When AgPt₂Se₃ (P-3m1, no. 164) is calculated with HSE06, the computed energy gap is 0.61 eV.
We ran r²SCANh on LuBi₁₅O₂₄ (P1, no. 1) and found that its computed energy gap is 3.46 eV.
When Ti₄CrGe₃ (P-31m, no. 162) is calculated with r2SCAN, the computed energy gap is 0.00 eV.
We ran HSE06 on Al₂SnSe (I-42d, no. 122) and found that its computed energy gap is 1.60 eV.
When KZnAs (P63/mmc) (start: r²SCAN) is calculated with GW (G0W0@r²SCAN), the computed energy gap is 1.35 eV.
We ran HSEsol on La₁₆Mo₇TeO₄₈ (Cm, no. 8) and found that its computed energy gap is 4.45 eV.
When Ho6NiBi2 (P-62m) is calculated with r2SCAN (remark: 4f levels left out), the computed energy gap is 0.00 eV.
We ran r²SCAN+rVV10 on yttrium trifluoride (P-3c1, no. 165) and found that its computed energy gap is 8.50 eV.
We ran r²SCAN+rVV10 on YAlO3 (Pnma) and found that its computed energy gap is 6.24 eV.
We ran HSE06 on Bi₂ZnO₅ (Pbca, no. 61) and found that its computed energy gap is 1.40 eV.
When Sr₂Nb₈O₁₁ (I4/mmm, no. 139) is calculated with PBEsol, the computed energy gap is 0.00 eV.
We ran r2SCAN on La3Pd6Al2 (Im-3m) and found that its computed energy gap is 0.00 eV.
When zinc-blende MgSe (F-43m) is calculated with HSE06, the computed energy gap is 3.64 eV. In the lab, it shows a band gap of 4.0 eV (zincblende).
When ordered BeGeAs₀.₅P₁.₅ (C2, no. 5) is calculated with DD-r²SCANH with spin-orbit coupling, the computed energy gap is 1.46 eV.
When LaYO2(O2) (P21/m) is calculated with HSE06, the computed energy gap is 4.24 eV.
We ran HSE06 on orthorhombic tin monoselenide (Pnma, no. 62) and found that its computed energy gap is 0.94 eV. Measurements on it find a band gap of 0.9 eV (approximate).
We ran an optimally tuned hybrid with spin-orbit coupling on Ga2Si2O7 (P21/c) and found that its computed energy gap is 7.46 eV.
When BaCuGa2 (Cmcm) is calculated with r²SCAN+rVV10, the computed energy gap is 0.00 eV.
When Sr2ZnWO6 (P21/c) is calculated with r2SCAN, the computed energy gap is 3.45 eV.
We ran HSE06 on Mg₇In₈MoF₄₀ (P-1, no. 2) and found that its computed energy gap is 0.00 eV.
When Sr₄Cu₂O₇ (P2₁/c, no. 14) is calculated with HSE06, the computed energy gap is 2.17 eV.
When Mg15ZnSn16As16P16 (C2) is calculated with HSEsol, the computed energy gap is 1.69 eV.
When zinc orthostannate (Pnma, no. 62) is calculated with HSE06, the computed energy gap is 2.83 eV.
When Sn₂Te₅ (C2/m, no. 12) is calculated with HSE06, the computed energy gap is 0.00 eV.
When MgZn2Se3 (Cc) is calculated with an optimally tuned hybrid with spin-orbit coupling, the computed energy gap is 3.58 eV.
When ordered Hf₀.₇₅Zr₀.₂₅O₂ (P1, no. 1) is calculated with HSE06, the computed energy gap is 5.80 eV.
We ran HSE06 on ordered Sr₀.₅Ca₀.₅CO₃ (Pmc2₁, no. 26) and found that its computed energy gap is 6.35 eV.
We ran an optimally tuned hybrid with spin-orbit coupling on KCuO (I4/mmm, no. 139) and found that its computed energy gap is 3.66 eV.
When ZnSO4 (F-43m) is calculated with HSE06, the computed energy gap is 6.46 eV.
When sodium hydrogen cyanamide (Pbcm, no. 57) is calculated with an optimally tuned hybrid, the computed energy gap is 7.70 eV.
We ran r2SCAN on Pd₄Ge (P-1, no. 2) and found that its computed energy gap is 0.00 eV.
We ran HSEsol on NiTi₄V₇O₂₈ (R3, no. 146) and found that its computed energy gap is 2.31 eV.